formula & space group & system & theory & remark & transition level ε(+/2+) measured from the VBM [eV] & transition level ε(+/2+) measured down from the CBM [eV] \\
\hline
alpha-Al2O3 & R-3c, No. 167 & aluminum-site molybdenum, total magnetization (μB): 1 for q = +2, 2 for q = +1 & r2SCAN meta-GGA & this method missed its lab check & 1.64 & 5.51 \\